Relaxed structures from a DFT study of the aqueous cleavage of the In-N bond of InCl2(H2O)-NH2 (a cluster model of InN) by HF; 3 further explicit waters

They can include metastable forms and fragments. Learned potentials proposed many of the starting structures.

The products' complex (2 Cl, 1 F, 11 H, 1 In, 1 N and 4 O atoms, singlet), relaxed in B3LYP-D4 in a continuum of water:
20
pbc="F F F"
O 1.09 -1.188 -0.047
In -0.764 -0.985 0.944
Cl -3.168 -0.696 1.471
Cl -0.233 -2.662 2.713
N 2.145 1.068 -0.965
F -0.174 0.746 2.029
O -0.01 2.573 0.189
O -1.186 0.389 -0.914
O -1.5 -2.62 -0.594
H 1.703 -1.687 0.513
H 1.761 0.127 -0.59
H 1.52 1.826 -0.637
H 3.096 1.231 -0.619
H -2.182 -3.222 -0.254
H -0.398 3.438 0.386
H -0.072 2.028 1.019
H -2.137 0.462 -1.094
H 2.162 1.061 -1.99
H -0.886 1.306 -0.687
H -0.766 -3.193 -0.874
